Simulation summary

Compound & Symmetry & System & Functional & Remark & Result \\
\hline
zinc-blende ZnSe & - & point defect Sn$_{\mathrm{Se}}$ & r2SCAN & - & nearest-neighbor Sn-Se distance (charge state +4) 2.76 angstrom; displacement of Sn from the lattice site in charge state +4 1.69 angstrom; nearest-neighbor Sn-Zn distance (charge state -1) 2.46 angstrom; displacement of Sn from the lattice site in charge state -1 0.05 angstrom \\
cristobalite-like GeSe$_{2}$ & I-42d, #122 & point defect Sn$_{\mathrm{Se}}$ & r2SCAN+rVV10 & - & nearest-neighbor Sn-Se distance (charge state +2) 2.78 angstrom; displacement of Sn from the lattice site in charge state +2 1.74 angstrom; nearest-neighbor Sn-Ge distance (charge state 0) 2.77 angstrom; displacement of Sn from the lattice site in charge state 0 1.12 angstrom; nearest-neighbor Sn-Ge distance (charge state -2) 2.73 angstrom; displacement of Sn from the lattice site in charge state -2 0.96 angstrom \\
(Sn_WV_Se) pair in suspended monolayer 2H-WSe$_{2}$ & - & - & HSE06 & such sites, shapes and spins missed their lab check & Sn–Se bond length to the nearest neighbor (q = -1) 2.73 angstrom; Bader (QTAIM) charge of the Sn atom, q = -1 0.96 e; net spin magnetic moment (q = -2) 0.0 μ_B; Sn–Se bond length to the nearest neighbor (q = -2) 2.73 angstrom; Bader (QTAIM) charge of the Sn atom, q = -2 0.98 e \\